DFT results

crystal & symmetry & case & method & remark & result \\
\hline
hydroxylated monoclinic HfO2(-111), with 2.3 terminal OH and 2.3 bridging OH per nm² & - & C atom (in C2F3O2; bonded to 2 O and C) of reacted CF3COOH (split into C2F3O2 (on Hf) and H (on O)), coverage 0.76 per nm² & r²SCAN+rVV10 & other products may be lower & shortest C–O bond length 1.24 Å; maximum bond distance r$_{max}$(C–O) 1.26 Å; C–C bond length 1.55 Å; z coordinate relative to the highest non-hydrogen atom of the slab without adsorbate 0.7 Å \\
Al(111)/w-Al$_{0.67}$Sc$_{0.33}$N(0001)/Al(111) capacitor in short circuit & - & 8 cation planes thick, ordered alloy with zigzag chains of the rarer cation, fcc Al strained to fit the film, abrupt single-domain model, with 1/3 N removed for each outermost cation at its top interface, polarized away from the top interface & PBEsol on r²SCAN+rVV10 geometries & not checked against measurements & E$_{z}$ in the film (+z along the out-of-plane polarization) 1.7 MV/cm \\
rutile modification of TiO$_{2}$ & - & (111) film at -3% biaxial strain, space group Cm, the ideal rutile cell's axes a ≤ b & r²SCAN+rVV10 & not checked against measurements; functionals disagree on how polar it is; undoped rutile TiO2 comes out much too soft & avg. Ti polar shift ∥ a 0.019 Å; mean polar off-centring of titanium along the b axis 0.019 Å; avg. Ti polar shift ∥ c 0.016 Å \\
AlH$_{2}$(a) → AlH(a) + H(a) on CoAl(110)-Al/Co & - & - & RPBE//rev-vdW-DF2 & this method puts whole depositions too far uphill & reaction energy with each species adsorbed separately -0.09 eV \\
N-decorated O vacancy near the interface of amorphous Al$_{2}$O$_{3}$ on amorphous InGaZnO$_{4}$ & - & z = 2.4 Å into amorphous InGaZnO$_{4}$, with z = 0 at interface 1 & r2SCAN & one site in one model; the glass itself may hold the carrier; includes a wider rearrangement of the stack; its depth differs with its charge; the same calculation in HSE06 missed its lab check & thermodynamic transition level ε(+3/+1) relative to the valence band maximum of amorphous InGaZnO$_{4}$ 0.86 eV \\
heavily aluminum-doped 3C-SiC (F-43m, doping concentration 1.5×10²¹ cm⁻³, 3.12% C-site substitution) & - & neutral dopants arranged periodically, fixed undoped r2SCAN cell, without spin-orbit interaction & LAK on r²SCAN geometries & not checked against measurements & CBM energy of the doped crystal relative to the pristine CBM, after alignment at the host cores -0.002 eV; Bloch character retained by the conduction band edge 96 %; Al contribution to the conduction band minimum 2.7 %; energy of the minority-spin conduction band edge relative to the majority-spin edge 0.022 eV \\
pristine RuAl(110) surface & - & etch step SF6(g) → F (on 1 Al) + SF5 (on 2 Ru), where the SF5 is held only through its F, with no bond from its S to the surface (SF6 breaking its S-F bond), in-plane supercell area: 1.00 nm2 & r²SCAN+rVV10 & not checked against measurements; r2SCAN+rVV10's magnetism here may be an artefact & pre-reaction adsorption energy, negative for a bound state -0.28 eV; energy of the product relative to the separated reactants -2.98 eV \\
bare Al(111) & - & C atom (in C2H6In; bonded to 3 H and In; one of 2 alike) of reacted InMe3 (split into C2H6In (on Al) and CH3 (on Al)), coverage 0.91 per nm² & PBEsol ΔSCF on r²SCAN+rVV10 geometries & not checked against measurements; other products may be lower & work-function-corrected C 1s BE shift (adsorbate-free surface Φ added) relative to C coordinated to 3 H and one In in trimethylindium (TMI) vapor -1.91 eV \\
gas-phase dissociation Bi(OMe)2⁺ → Bi(OMe) + OCH3⁺ (rearranged) & - & - & ωB97M-V//ωB97X-D3(BJ) & not checked against measurements & fragmentation energy at 0 K 2.16 eV \\
Cu$_{2}$O(100) (native Cu oxide model, 5.6 bridging OH/nm²) vs. methylated a-SiO$_{2}$ (SiOCH model, 2.8 Si-CH$_{3}$/nm² and 1.4 OH/nm²) & - & initial uptake of tricarbonyl(trimethylenemethane)ruthenium after the inhibitor bis(dimethylamino)dimethylsilane (100 Pa; a full layer wherever it stays), 10 Pa precursor partial pressure & transition-state theory on r²SCAN+rVV10 (no better than guessing on published processes) & this method missed its lab check on sticking probabilities; first steps on ideal surfaces, not a film's selectivity; one patch of a glass that a learned potential made; the limits are for a further step that takes 1 s or no time; the slab may have a lower form; this approach missed its lab check on selectivity; uptake on SiOCH may be too high; uptake on oxidised Cu is rough & log₁₀ of uptake rate on oxidized Cu over SiOCH (lower limit, 150 °C) 3.3; log₁₀ of uptake rate on oxidized Cu over SiOCH (lower limit, 250 °C) 3.6; log₁₀ of uptake rate on oxidized Cu over SiOCH (lower limit, 350 °C) 2.9; log10 of the oxidized-Cu/SiOCH uptake rate ratio, upper limit, at 150 °C 8.7; log10 of the oxidized-Cu/SiOCH uptake rate ratio, upper limit, at 250 °C 7.0; log10 of the oxidized-Cu/SiOCH uptake rate ratio, upper limit, at 350 °C 5.8 \\
free-standing Hf$_{0.5}$Zr$_{0.5}$O$_{2}$ slab (parent phase: antipolar orthorhombic Pbca, orientation: (210), cation layers: 8) & - & clean slab, Hf and Zr on alternating planes, indexed to a 10.0 × 5.2 × 5.1 Å bulk cell & r²SCAN+rVV10 & not checked against measurements & ECoN in cation layer 7 (numbered from the side with the higher vacuum level) 6.7; ECoN in cation layer 8 (numbered from the side with the higher vacuum level) 5.3 \\
N segregated to the Σ17 (530)[001] symmetrical tilt grain boundary in body-centered cubic Mo & - & boundary loaded with 1.15 solute atoms per nm² & RPBE & the same calculation in r2SCAN missed its lab check & minimum segregation energy over all sites, relative to the most stable bulk Mo site (negative if bound) -1.79 eV \\
zirconium nitride (ZrN) & Fm$\bar{3}$m, no. 225 & unsupported (100) film with a thickness of 0.23 nm, made, 1-atomic-layer slab, [011] transport direction, 300 K & RPBE on rescaled r²SCAN geometries & not checked against measurements; a slightly lower magnetic state may exist & ballistic conductance per unit width at E − E$_{F}$ = -0.2 eV 3.32 G₀/nm; ballistic conductance per unit width at E − E$_{F}$ = -0.1 eV 3.98 G₀/nm; ballistic conductance per unit width at E − E$_{F}$ = +0.1 eV 4.96 G₀/nm; ballistic conductance per unit width at E − E$_{F}$ = +0.2 eV 5.41 G₀/nm \\
bond scission of adsorbed CH$_{2}$CHCH(CH$_{2}$)O that gives CH$_{2}$CHCHCH$_{2}$* and O* on iridium (111) & - & - & optB88-vdW//rev-vdW-DF2 & not checked against measurements & reaction energy with each species adsorbed separately -0.39 eV \\
OH adlayer on the Si-terminated CoSi$_{2}$(111) surface & - & periodic surface cell of 1.12 square nanometres & optB88-vdW//rev-vdW-DF2 & not checked against measurements; the surface itself rearranges; may be far too high, as forms that rebuild the surface were set aside & mean energy of formation per adsorbate from H$_{2}$O(g) and H$_{2}$(g) at 17.9 per nm² -0.84 eV \\
amorphous InGaZnO4 of low density (4.75 g/cm³) & - & O atom (bonded to 1 In, 1 Ga and 1 Zn; to 2 In and 1 Ga without the defect; 2.87 Å from the defect) at an O vacancy holding one H (charge -1; as H on metal; the missing O was bonded to 2 In and 1 Zn; nearest metals Zn at 1.8 Å, In at 2.3 Å, In at 2.3 Å, Ga at 3.2 Å and Ga at 3.7 Å) & LAK on r²SCAN geometries & such values missed their lab check; a learned potential made the glass; metals trap two of the electrons, and in HSE06 such forms are almost never as stable as charge +1; the sign means little, as η is near 1 & ¹⁷O QCC (C_Q) 4.51 MHz \\
In_Ti in Al$_{3}$Ti(110) (Al-terminated, site depth 4.0 Å) & - & - & BEEF-vdW on rescaled rev-vdW-DF2 geometries & the same calculation in rev-vdW-DF2 missed its lab check on pure metals & substitutional incorporation energy (In source: gaseous InH$_{3}$ minus 3/2 H$_{2}$, Ti sink: crystalline Ti) 0.32 eV \\
H_i in a-In-Ga-O (In:Ga = 2:1) & - & E$_{F}$ = E$_{CBM}$, μ = ½E(H$_{2}$) & HSE06 (relaxed in HSE06) & a learned potential made the glass; not checked against measurements; some of its traps are shallow in r2SCAN, and may ionise in a larger cell & standard deviation of the formation energy over sites, charge state -1 0.42 eV \\
uncovered Si(100)-p(2×2) with buckled surface dimers & - & reaction SiMe3(NMe2) → SiMe3* + NMe2* (dissociative adsorption), 1.18 nm² simulation cell & r²SCAN+rVV10 & this method missed its lab check on barriers & transition-state energy relative to the adsorbed state 0.83 eV; ΔE$_{TS}$ with reactants at infinite separation as reference -0.86 eV; E$_{a}$,rev 1.66 eV \\
Ru(0001), with a quarter layer of O in hcp hollows (2×2) & - & Al atom (in CH3Al; bonded to C, and to O and 2 Ru of the surface) of reacted AlHMe2 (split into CH4Al (on O and Ru) and CH3 (on Ru)), coverage 0.99 per nm² & r²SCAN+rVV10 & other products may be lower & Al-C bond distance 1.93 Å; distance from adsorbate Al to the bonded surface O atom 1.84 Å; min. Al-Ru bond length (to surface) 2.49 Å; largest Al(adsorbate)–Ru(surface) bond distance 2.61 Å; z coordinate relative to the highest non-hydrogen atom of the slab without adsorbate 0.9 Å \\
magnesium oxide (MgO) & - & Zn atom occupying a Mg lattice site, atoms exchanged with reservoirs of the pure elements & rev-vdW-DF2 with HSE06 band edges & not checked against measurements & defect formation energy with E$_{F}$ halfway between the VBM and CBM 2.90 eV; thermodynamically stable charge state at E$_{F}$ = E$_{VBM}$ + E$_{g}$/2 0.00 e \\
otherwise clean Si(001)-2×1, with its top layer of Ge & - & reaction SiH2Cl* → SiHCl* + H* (decomposition of an adsorbed fragment; the group's H moves to a surface Ge atom that is three or more bonds from its site, and its Si atom bonds to a surface Ge atom that is three or more bonds from its site) at the two atoms of one dimer (Ge-SiH2Cl and Ge-Cl), 2.36 nm² cell & rev-vdW-DF2//r²SCAN+rVV10 & r2SCAN+rVV10 missed its lab check on barriers; a lower path may exist; a state with two lone dangling bonds may have a lower, spin-polarized form; other bonds change too & E$_{a}$,rev 0.55 eV \\
amorphous In-Ga-Zn oxide (In:Ga:Zn = 4:2:3) & - & Zn atom (bonded to 4 O; 3.52 Å from the defect) at an O vacancy (charge +2; the missing O was bonded to 1 In, 1 Ga and 2 Zn; nearest metals Zn at 2.1 Å, In at 2.5 Å, Ga at 2.6 Å, Zn at 2.7 Å and Zn at 3.5 Å) & r2SCAN & such values missed their lab check; a learned potential made the glass; includes a lasting rearrangement of the glass & ⁶⁷Zn NMR quadrupolar coupling parameter C_Q 13.8 MHz; EFG asymmetry parameter η 0.46 \\
non-polar orthorhombic (Pbcn) HfO2 with Ca on 6.25% of the cation sites and Mo on 6.25% of the cation sites & - & stress-free, one quasi-random Hf28Ca2Mo2O64 cell & r²SCAN+rVV10 & - & average QTAIM atomic charge of Ca 1.59 e; average QTAIM atomic charge of Hf 2.73 e; average QTAIM atomic charge of Mo 2.89 e; average QTAIM atomic charge of O -1.33 e \\